First-principles data

Formula	Case	Theory	Remark	Bond length d(Pt-H) [Å]	Shortest Pt–Pt bond length [Å]	Longest Pt–Pt bond length [Å]
pristine Pt(111)	surface Pt atom (bonded to 2 H and 9 Pt; 0.1 Å above the adsorbate-free surface's top heavy atom; one of 3 alike) beside reacted trisilylamine (split into H3NSi3 (on Pt) and 6 × H (on Pt)), surface coverage 0.94 nm⁻²	r2SCAN+rVV10	other products may be lower	1.72	2.75	2.91